Relaxed structures from a DFT study of a Si vacancy near the interface of pseudomorphic Si0.5Ge0.5 on Si(001)

They can include metastable forms and reference structures, such as a clean host or a free molecule. Learned potentials proposed many of the starting structures, and made any amorphous part.

A periodic cell (Ge60Si179), relaxed in r2SCAN:
239
Lattice="12.174 0 0 0 12.174 0 0 0 33.1968" pbc="T T T"
Ge 10.321 5.454 0.636
Ge 7.896 0.594 0.684
Si 11.579 1.818 0.659
Si 3.054 3.039 0.7
Si 6.667 4.266 0.655
Ge 1.83 6.672 0.698
Si 5.465 7.966 0.681
Ge 9.105 9.16 0.692
Ge 0.621 10.312 0.676
Si 4.265 11.575 0.715
Ge 6.071 6.109 2.044
Ge 0.019 0.02 2.095
Si 3.653 1.22 2.093
Ge 7.241 2.454 2.099
Ge 10.984 3.627 2.086
Si 2.411 4.82 2.097
Ge 9.77 7.304 2.109
Si 1.22 8.499 2.107
Si 4.887 9.765 2.089
Si 8.472 10.96 2.119
Si 1.859 0.622 3.497
Si 5.438 1.796 3.513
Ge 9.118 3.042 3.514
Si 0.619 4.259 3.505
Ge 4.224 5.478 3.492
Ge 7.892 6.727 3.522
Si 11.625 7.873 3.499
Ge 3.048 9.151 3.499
Si 6.675 10.363 3.507
Ge 10.313 11.556 3.498
Si 6.073 0 4.897
Ge 1.215 2.43 4.933
Ge 4.854 3.622 4.94
Si 0.017 6.065 4.879
Si 3.639 7.308 4.895
Si 7.279 8.562 4.894
Ge 10.984 9.696 4.894
Si 2.459 11.009 4.893
Ge 9.717 1.211 4.984
Ge 8.49 4.871 4.962
Si 7.843 0.617 6.326
Ge 10.388 5.478 6.344
Ge 1.836 6.661 6.307
Ge 5.466 7.905 6.288
Ge 9.116 9.09 6.32
Ge 0.637 10.418 6.324
Si 4.257 11.598 6.275
Si 11.568 1.817 6.369
Si 3.027 3.057 6.361
Si 6.678 4.221 6.353
Ge 3.648 1.216 7.745
Si 7.256 2.415 7.719
Si 10.985 3.627 7.726
Si 2.454 4.851 7.747
Ge 1.197 8.526 7.734
Ge 4.844 9.779 7.701
Ge 8.543 10.988 7.724
Si 0 0.037 7.78
Ge 6.075 6.053 7.755
Si 9.715 7.28 7.758
Si 5.476 1.865 9.149
Ge 9.123 3.017 9.082
Si 7.916 6.694 9.127
Si 10.375 11.549 9.144
Si 1.811 0.619 9.164
Ge 0.622 4.24 9.161
Si 4.238 5.444 9.154
Ge 11.522 7.905 9.184
Ge 3.027 9.153 9.182
Ge 6.693 10.369 9.152
Si 4.827 3.641 10.543
Ge 8.51 4.871 10.524
Si 2.395 10.998 10.545
Ge 6.101 0.062 10.581
Ge 9.732 1.184 10.557
Si 1.258 2.417 10.579
Si 0.029 6.078 10.569
Ge 3.653 7.264 10.586
Ge 7.307 8.498 10.57
Si 10.911 9.755 10.561
Si 7.93 0.619 12.016
Ge 11.598 1.806 11.981
Si 3.044 3.049 11.97
Ge 6.662 4.221 11.963
Ge 10.367 5.49 11.957
Si 1.815 6.638 11.979
Si 5.484 7.884 11.975
Si 9.12 9.182 11.967
Ge 0.58 10.366 11.952
Ge 4.208 11.605 11.961
Ge 4.878 9.727 13.35
Si 3.641 1.26 13.369
Si 7.328 2.423 13.388
Ge 10.955 3.654 13.426
Si 2.427 4.849 13.381
Ge 6.052 6.078 13.421
Ge 9.687 7.339 13.377
Ge 1.209 8.481 13.358
Si 8.555 10.98 13.367
Si 12.156 12.157 13.406
Ge 1.825 0.624 14.77
Ge 5.477 1.833 14.79
Si 9.094 3.061 14.796
Si 0.631 4.273 14.787
Si 4.21 5.453 14.811
Si 7.901 6.663 14.803
Ge 11.533 7.939 14.827
Ge 3.056 9.08 14.808
Ge 6.727 10.378 14.779
Si 10.351 11.555 14.774
Si 6.079 0.003 16.208
Ge 9.719 1.215 16.179
Ge 1.222 2.474 16.231
Si 4.864 3.672 16.198
Si 8.505 4.863 16.187
Ge 12.17 6.06 16.231
Si 3.648 7.253 16.215
Ge 7.308 8.494 16.204
Si 10.937 9.782 16.211
Ge 2.437 10.953 16.224
Si 7.882 0.596 17.585
Si 11.547 1.827 17.602
Si 3.089 3.069 17.614
Si 6.686 4.268 17.568
Si 10.298 5.443 17.601
Si 1.842 6.699 17.609
Si 5.451 7.895 17.587
Si 9.144 9.138 17.592
Si 0.575 10.353 17.599
Si 4.286 11.57 17.597
Si 7.288 2.432 18.939
Si 9.729 7.3 18.949
Si 4.87 9.733 18.949
Si 12.156 0.004 18.963
Si 3.668 1.219 18.96
Si 10.915 3.623 18.979
Si 2.46 4.893 18.984
Si 6.085 6.088 18.953
Si 1.212 8.527 18.956
Si 8.502 10.951 18.952
Si 1.825 0.612 20.305
Si 5.487 1.825 20.333
Si 0.6 4.258 20.287
Si 7.901 6.701 20.323
Si 11.557 7.902 20.309
Si 3.045 9.144 20.318
Si 6.689 10.337 20.327
Si 10.322 11.559 20.322
Si 9.09 2.985 20.357
Si 4.285 5.53 20.365
Si 1.185 2.434 21.649
Si 4.865 3.663 21.675
Si 8.514 4.857 21.664
Si 0.021 6.081 21.653
Si 7.302 8.527 21.709
Si 10.944 9.734 21.668
Si 2.429 10.961 21.673
Si 6.079 12.158 21.704
Si 9.666 1.133 21.758
Si 3.705 7.389 21.752
Si 11.538 1.801 23.019
Si 3.003 3.078 22.997
Si 6.692 4.262 23.033
Si 10.373 5.439 22.995
Si 1.839 6.719 23.02
Si 0.599 10.348 23.009
Si 9.141 9.099 23.058
Si 4.238 11.592 23.055
Si 7.85 0.436 23.196
Si 5.525 8.077 23.191
Si 3.59 1.264 24.348
Si 9.79 7.252 24.35
Si 7.275 2.401 24.387
Si 10.951 3.63 24.373
Si 2.429 4.891 24.373
Si 6.105 6.118 24.389
Si 1.23 8.541 24.367
Si 12.142 12.153 24.368
Si 4.96 10.006 24.643
Si 8.417 10.679 24.653
Si 1.789 0.611 25.726
Si 5.42 1.813 25.713
Si 9.115 3.026 25.722
Si 0.602 4.264 25.723
Si 4.265 5.49 25.721
Si 7.961 6.706 25.716
Si 11.588 7.914 25.731
Si 3.044 9.181 25.736
Si 10.331 11.514 25.746
Si 7.461 8.741 26.791
Si 5.922 11.958 26.796
Si 9.7 1.181 27.07
Si 1.188 2.436 27.081
Si 4.849 3.652 27.079
Si 8.533 4.864 27.081
Si 0.019 6.092 27.086
Si 3.677 7.341 27.059
Si 10.995 9.73 27.112
Si 2.384 10.968 27.101
Si 5.585 8.041 28.248
Si 7.788 0.479 28.259
Si 11.532 1.813 28.433
Si 3.022 3.051 28.432
Si 6.69 4.256 28.416
Si 10.359 5.471 28.436
Si 1.854 6.715 28.434
Si 9.136 9.129 28.4
Si 4.238 11.57 28.392
Si 0.607 10.353 28.475
Si 7.256 2.352 29.699
Si 6.111 6.161 29.688
Si 4.882 9.742 29.728
Si 8.493 10.955 29.744
Si 12.164 0.009 29.808
Si 3.642 1.222 29.772
Si 10.951 3.639 29.794
Si 2.439 4.885 29.79
Si 9.726 7.298 29.773
Si 1.229 8.527 29.805
Si 5.461 1.822 31.134
Si 9.092 2.992 31.091
Si 0.615 4.255 31.146
Si 4.29 5.523 31.103
Si 7.893 6.7 31.125
Si 11.554 7.92 31.131
Si 3.075 9.131 31.131
Si 6.678 10.349 31.121
Si 10.319 11.575 31.124
Si 1.833 0.605 31.155
Si 8.46 4.83 32.45
Si 9.747 1.219 32.501
Si 1.237 2.436 32.52
Si 4.859 3.671 32.484
Si 12.168 6.09 32.473
Si 3.676 7.32 32.503
Si 7.272 8.525 32.49
Si 10.938 9.749 32.476
Si 2.479 10.954 32.506
Si 6.051 12.162 32.493

A periodic cell (Ge60Si179), relaxed in r2SCAN:
239
Lattice="12.174 0 0 0 12.174 0 0 0 33.1968" pbc="T T T"
Ge 7.908 0.599 0.7
Si 11.592 1.822 0.684
Si 3.04 3.029 0.742
Si 6.668 4.266 0.686
Ge 10.35 5.475 0.681
Ge 1.837 6.668 0.728
Si 5.461 7.964 0.696
Ge 9.117 9.162 0.71
Ge 0.628 10.313 0.711
Si 4.266 11.574 0.736
Ge 0.025 0.024 2.119
Si 3.65 1.211 2.119
Ge 7.247 2.453 2.119
Ge 10.997 3.63 2.11
Si 2.414 4.819 2.126
Ge 6.072 6.111 2.064
Ge 9.788 7.32 2.139
Si 1.23 8.498 2.131
Si 4.891 9.763 2.103
Si 8.48 10.963 2.132
Si 1.861 0.617 3.521
Si 5.442 1.793 3.525
Ge 9.125 3.045 3.527
Si 0.624 4.261 3.531
Ge 4.23 5.478 3.511
Ge 7.899 6.732 3.532
Si 11.636 7.884 3.525
Ge 3.057 9.151 3.516
Si 6.682 10.364 3.515
Ge 10.317 11.56 3.512
Ge 1.222 2.429 4.949
Ge 4.862 3.62 4.949
Si 0.022 6.069 4.895
Si 3.647 7.308 4.908
Si 7.286 8.565 4.901
Ge 10.992 9.705 4.91
Si 2.465 11.006 4.91
Si 6.079 12.173 4.905
Ge 9.723 1.214 4.994
Ge 8.496 4.875 4.968
Si 7.849 0.618 6.33
Ge 1.843 6.664 6.316
Ge 5.474 7.907 6.293
Ge 9.121 9.094 6.324
Ge 0.644 10.422 6.337
Si 4.265 11.598 6.282
Si 11.573 1.818 6.377
Si 3.036 3.058 6.368
Si 6.686 4.222 6.356
Ge 10.392 5.481 6.35
Ge 3.657 1.217 7.746
Si 7.262 2.417 7.718
Si 10.989 3.629 7.726
Si 2.462 4.853 7.749
Ge 1.203 8.527 7.738
Ge 4.853 9.78 7.702
Ge 8.549 10.99 7.724
Si 0.006 0.041 7.785
Ge 6.083 6.055 7.753
Si 9.72 7.283 7.758
Si 5.484 1.866 9.145
Ge 9.127 3.018 9.079
Si 4.246 5.446 9.149
Si 7.922 6.696 9.123
Ge 6.7 10.37 9.15
Si 10.379 11.552 9.141
Si 1.819 0.622 9.16
Ge 0.627 4.242 9.155
Ge 11.526 7.907 9.179
Ge 3.035 9.156 9.178
Ge 9.735 1.186 10.549
Si 4.835 3.643 10.533
Ge 8.516 4.873 10.516
Si 2.404 11.001 10.535
Ge 6.108 0.064 10.574
Si 1.264 2.419 10.568
Si 0.035 6.08 10.558
Ge 3.663 7.267 10.576
Ge 7.316 8.499 10.562
Si 10.916 9.757 10.552
Ge 10.373 5.494 11.942
Ge 0.587 10.369 11.934
Ge 4.216 11.605 11.949
Si 7.934 0.622 12.006
Ge 11.601 1.811 11.964
Si 3.052 3.05 11.952
Ge 6.668 4.223 11.951
Si 1.823 6.641 11.958
Si 5.494 7.884 11.962
Si 9.126 9.185 11.956
Si 3.648 1.263 13.348
Ge 1.219 8.486 13.332
Ge 4.889 9.726 13.332
Si 7.332 2.426 13.375
Ge 10.961 3.658 13.405
Si 2.436 4.851 13.353
Ge 6.059 6.079 13.406
Ge 9.694 7.342 13.361
Si 8.559 10.983 13.354
Si 12.157 12.159 13.379
Ge 1.826 0.625 14.733
Ge 5.479 1.837 14.773
Si 9.102 3.066 14.773
Si 0.642 4.28 14.753
Si 4.212 5.45 14.785
Si 7.908 6.666 14.784
Ge 11.546 7.946 14.798
Ge 3.066 9.074 14.781
Ge 6.732 10.381 14.764
Si 10.358 11.56 14.752
Si 6.082 0.008 16.187
Ge 9.732 1.223 16.154
Ge 1.232 2.478 16.185
Si 4.862 3.676 16.177
Si 8.517 4.867 16.162
Ge 0.015 6.068 16.193
Si 3.645 7.243 16.188
Ge 7.309 8.494 16.185
Si 10.947 9.785 16.18
Ge 2.443 10.953 16.175
Si 6.691 4.278 17.533
Si 7.893 0.607 17.552
Si 11.568 1.843 17.562
Si 3.08 3.063 17.584
Si 10.325 5.452 17.555
Si 1.846 6.692 17.594
Si 5.444 7.885 17.554
Si 9.153 9.139 17.557
Si 0.595 10.351 17.552
Si 4.276 11.576 17.557
Si 0.03 0.016 18.896
Si 3.671 1.22 18.933
Si 7.301 2.449 18.9
Si 10.949 3.648 18.936
Si 6.085 6.086 18.928
Si 9.745 7.296 18.906
Si 1.206 8.53 18.927
Si 4.834 9.726 18.89
Si 8.517 10.958 18.907
Si 2.446 4.87 18.965
Si 6.662 10.325 20.225
Si 10.376 11.584 20.226
Si 1.839 0.612 20.293
Si 5.501 1.828 20.285
Si 9.115 3.043 20.284
Si 0.597 4.261 20.308
Si 4.279 5.479 20.321
Si 7.921 6.699 20.275
Si 11.552 7.911 20.28
Si 3.029 9.14 20.295
Si 9.727 1.188 21.617
Si 7.314 8.549 21.616
Si 10.934 9.77 21.611
Si 6.109 12.139 21.614
Si 1.198 2.422 21.665
Si 4.883 3.631 21.666
Si 8.521 4.873 21.65
Si 12.168 6.107 21.66
Si 3.671 7.325 21.666
Si 2.433 10.963 21.674
Si 8.027 0.252 22.953
Si 11.511 1.835 23.012
Si 3.037 3.027 23.013
Si 6.74 4.147 23.021
Si 10.307 5.595 23.015
Si 1.833 6.717 23.013
Si 5.531 7.908 23.014
Si 9.016 9.484 22.95
Si 0.565 10.376 23.009
Si 4.301 11.543 23.01
Si 7.358 2.201 24.326
Si 9.688 7.538 24.325
Si 3.601 1.175 24.366
Si 10.912 3.706 24.356
Si 2.435 4.872 24.361
Si 6.132 6.038 24.358
Si 1.266 8.57 24.365
Si 5.105 9.793 24.395
Si 11.936 12.126 24.397
Si 1.708 0.572 25.703
Si 5.473 1.774 25.707
Si 9.107 3.004 25.712
Si 0.59 4.271 25.71
Si 4.279 5.473 25.71
Si 7.94 6.735 25.712
Si 11.57 7.969 25.711
Si 3.159 9.175 25.702
Si 7.053 10.46 25.767
Si 9.988 11.459 25.772
Si 9.706 1.201 27.111
Si 1.196 2.431 27.063
Si 4.886 3.633 27.055
Si 8.522 4.868 27.052
Si 12.159 6.11 27.059
Si 3.671 7.315 27.06
Si 7.337 8.54 27.104
Si 10.919 9.752 27.108
Si 2.435 10.961 27.064
Si 6.119 12.164 27.103
Si 11.565 1.812 28.442
Si 3.046 3.037 28.411
Si 6.698 4.267 28.43
Si 10.346 5.468 28.429
Si 1.826 6.712 28.414
Si 5.48 7.925 28.434
Si 0.609 10.359 28.432
Si 4.26 11.563 28.433
Si 7.893 0.642 28.497
Si 9.14 9.1 28.5
Si 0.018 0.002 29.807
Si 3.655 1.224 29.791
Si 7.292 2.462 29.837
Si 10.957 3.646 29.797
Si 2.44 4.875 29.772
Si 6.084 6.089 29.791
Si 9.738 7.27 29.83
Si 1.213 8.528 29.79
Si 4.862 9.739 29.794
Si 8.518 10.962 29.819
Si 0.625 4.253 31.145
Si 1.845 0.608 31.173
Si 5.457 1.841 31.178
Si 9.136 3.048 31.173
Si 4.256 5.483 31.158
Si 7.894 6.686 31.174
Si 11.57 7.907 31.158
Si 3.041 9.133 31.16
Si 6.68 10.351 31.163
Si 10.36 11.571 31.16
Si 9.769 1.223 32.526
Si 1.238 2.439 32.532
Si 4.838 3.658 32.545
Si 8.487 4.856 32.526
Si 0.017 6.083 32.495
Si 3.667 7.316 32.522
Si 7.276 8.522 32.52
Si 10.959 9.741 32.505
Si 2.473 10.959 32.533
Si 6.053 12.171 32.521

A periodic cell (Ge60Si179, charge +1, net moment 1 μB), relaxed in r2SCAN:
239
Lattice="12.174 0 0 0 12.174 0 0 0 33.1968" pbc="T T T"
Ge 7.911 0.596 0.697
Si 11.596 1.816 0.675
Si 3.048 3.026 0.726
Si 6.676 4.265 0.675
Ge 10.345 5.471 0.672
Ge 1.833 6.667 0.711
Si 5.463 7.966 0.69
Ge 9.117 9.162 0.707
Ge 0.629 10.312 0.702
Si 4.268 11.572 0.728
Ge 0.027 0.022 2.115
Si 3.654 1.211 2.111
Ge 7.251 2.454 2.113
Ge 10.999 3.627 2.1
Si 2.414 4.817 2.11
Ge 6.072 6.109 2.055
Ge 9.784 7.316 2.134
Si 1.227 8.495 2.122
Si 4.89 9.762 2.099
Si 8.481 10.962 2.131
Si 1.865 0.617 3.515
Si 5.445 1.793 3.519
Ge 9.13 3.043 3.522
Si 0.628 4.259 3.521
Ge 4.229 5.476 3.502
Ge 7.896 6.729 3.529
Si 11.635 7.881 3.519
Ge 3.054 9.148 3.51
Si 6.681 10.363 3.512
Ge 10.319 11.558 3.51
Si 6.079 -0.001 4.902
Ge 1.223 2.429 4.944
Ge 4.861 3.62 4.944
Si 0.023 6.066 4.89
Si 3.645 7.306 4.903
Si 7.283 8.564 4.899
Ge 10.992 9.702 4.908
Si 2.464 11.005 4.905
Ge 9.724 1.213 4.992
Ge 8.496 4.873 4.965
Si 7.849 0.618 6.328
Ge 10.393 5.479 6.348
Ge 1.843 6.662 6.314
Ge 5.471 7.905 6.292
Ge 9.12 9.092 6.323
Ge 0.644 10.42 6.334
Si 4.264 11.597 6.279
Si 11.575 1.818 6.375
Si 3.036 3.057 6.366
Si 6.685 4.221 6.354
Ge 3.655 1.216 7.745
Si 7.261 2.416 7.718
Si 10.989 3.628 7.727
Si 2.461 4.852 7.749
Ge 1.202 8.526 7.738
Ge 4.849 9.779 7.702
Ge 8.547 10.99 7.724
Si 0.006 0.04 7.784
Ge 6.08 6.053 7.753
Si 9.718 7.282 7.758
Si 5.482 1.866 9.146
Ge 9.127 3.018 9.079
Si 7.92 6.695 9.123
Ge 6.698 10.37 9.149
Si 10.379 11.551 9.14
Si 1.818 0.622 9.162
Ge 0.627 4.241 9.158
Si 4.244 5.445 9.151
Ge 11.526 7.905 9.18
Ge 3.034 9.155 9.18
Si 4.832 3.642 10.538
Ge 8.513 4.873 10.518
Si 2.401 11.001 10.539
Ge 6.105 0.064 10.575
Ge 9.736 1.185 10.551
Si 1.263 2.419 10.573
Si 0.033 6.08 10.563
Ge 3.659 7.266 10.581
Ge 7.31 8.499 10.564
Si 10.914 9.755 10.553
Ge 10.37 5.492 11.945
Ge 0.584 10.366 11.938
Si 7.933 0.622 12.007
Ge 11.602 1.808 11.97
Si 3.05 3.051 11.962
Ge 6.665 4.225 11.955
Si 1.821 6.639 11.968
Si 5.488 7.886 11.968
Si 9.122 9.185 11.956
Ge 4.215 11.608 11.954
Ge 1.214 8.485 13.342
Ge 4.882 9.729 13.34
Si 3.647 1.263 13.359
Si 7.331 2.427 13.377
Ge 10.957 3.656 13.41
Si 2.432 4.851 13.368
Ge 6.055 6.081 13.412
Ge 9.688 7.342 13.362
Si 8.556 10.982 13.355
Si 12.156 12.155 13.388
Ge 1.826 0.617 14.746
Ge 5.482 1.838 14.779
Si 9.099 3.066 14.779
Si 0.634 4.274 14.765
Si 4.212 5.457 14.799
Si 7.905 6.668 14.789
Ge 11.537 7.946 14.803
Ge 3.059 9.08 14.795
Ge 6.73 10.382 14.767
Si 10.353 11.559 14.756
Si 6.082 0.007 16.194
Ge 9.721 1.22 16.159
Ge 1.216 2.465 16.197
Si 4.866 3.678 16.185
Si 8.512 4.869 16.17
Ge 0.002 6.068 16.199
Si 3.648 7.256 16.203
Ge 7.312 8.498 16.19
Si 10.938 9.787 16.187
Ge 2.438 10.952 16.206
Si 6.695 4.279 17.549
Si 7.887 0.603 17.565
Si 11.547 1.832 17.579
Si 3.077 3.056 17.574
Si 10.314 5.455 17.571
Si 1.834 6.701 17.59
Si 5.456 7.897 17.57
Si 9.149 9.145 17.57
Si 0.573 10.357 17.575
Si 4.288 11.571 17.578
Si 12.155 0.008 18.937
Si 3.662 1.22 18.931
Si 7.293 2.441 18.916
Si 10.931 3.642 18.947
Si 2.44 4.87 18.936
Si 6.093 6.096 18.941
Si 9.743 7.309 18.924
Si 1.198 8.535 18.935
Si 4.871 9.733 18.929
Si 8.512 10.959 18.93
Si 1.821 0.614 20.278
Si 5.486 1.833 20.296
Si 9.102 3.025 20.309
Si 0.601 4.259 20.282
Si 4.265 5.479 20.292
Si 7.928 6.719 20.303
Si 11.548 7.912 20.307
Si 3.037 9.138 20.281
Si 6.698 10.344 20.298
Si 10.327 11.569 20.303
Si 1.204 2.434 21.642
Si 8.516 4.875 21.648
Si 0.003 6.087 21.649
Si 3.653 7.311 21.639
Si 2.428 10.962 21.635
Si 9.699 1.186 21.694
Si 4.865 3.653 21.652
Si 7.327 8.557 21.694
Si 10.923 9.754 21.681
Si 6.095 12.17 21.66
Si 11.548 1.822 23
Si 3.031 3.045 23
Si 6.688 4.274 23.001
Si 10.352 5.469 22.997
Si 1.833 6.696 23.001
Si 5.482 7.915 22.997
Si 0.608 10.345 22.995
Si 4.252 11.576 22.991
Si 7.878 0.58 23.082
Si 9.131 9.159 23.106
Si 4.932 9.768 24.331
Si 12.108 12.149 24.343
Si 3.622 1.214 24.354
Si 7.283 2.441 24.361
Si 10.949 3.647 24.365
Si 2.434 4.871 24.361
Si 6.091 6.096 24.366
Si 9.76 7.299 24.371
Si 1.245 8.53 24.354
Si 6.805 10.389 25.639
Si 1.786 0.599 25.714
Si 5.453 1.836 25.715
Si 9.118 3.039 25.716
Si 0.606 4.261 25.717
Si 4.264 5.478 25.716
Si 7.93 6.684 25.721
Si 11.595 7.903 25.724
Si 3.087 9.144 25.712
Si 10.262 11.503 25.672
Si 6.128 0.004 27.026
Si 9.702 1.179 27.035
Si 7.353 8.553 27.027
Si 1.206 2.431 27.07
Si 4.864 3.655 27.081
Si 8.524 4.86 27.087
Si 0.012 6.081 27.086
Si 3.666 7.311 27.066
Si 10.937 9.73 27.055
Si 2.439 10.959 27.058
Si 7.907 0.609 28.442
Si 11.556 1.8 28.41
Si 3.04 3.042 28.434
Si 6.696 4.254 28.441
Si 10.352 5.473 28.44
Si 1.839 6.7 28.438
Si 5.496 7.933 28.4
Si 9.138 9.126 28.447
Si 0.612 10.357 28.417
Si 4.281 11.555 28.403
Si 3.667 1.213 29.775
Si 7.299 2.43 29.807
Si 10.951 3.632 29.784
Si 2.443 4.872 29.796
Si 6.095 6.098 29.777
Si 9.736 7.295 29.802
Si 1.216 8.53 29.784
Si 4.88 9.739 29.772
Si 8.522 10.959 29.799
Si 0.008 12.171 29.787
Si 0.618 4.242 31.143
Si 11.565 7.916 31.145
Si 3.051 9.137 31.143
Si 10.358 11.569 31.149
Si 1.847 0.599 31.152
Si 5.468 1.825 31.165
Si 9.133 3.033 31.157
Si 4.27 5.488 31.155
Si 7.902 6.695 31.159
Si 6.689 10.349 31.152
Si 9.77 1.218 32.52
Si 1.243 2.429 32.521
Si 4.852 3.652 32.529
Si 8.489 4.853 32.504
Si 0.005 6.082 32.479
Si 3.67 7.32 32.512
Si 7.28 8.523 32.514
Si 10.958 9.744 32.499
Si 2.475 10.957 32.521
Si 6.059 12.164 32.516
